1. Y2Mg3Ag5 (Amm2), on the lattice of Y2Mg3Cd5: PBEsol electronic density of states near the Fermi level (within about 0.2 eV) 0.727 states/eV per atom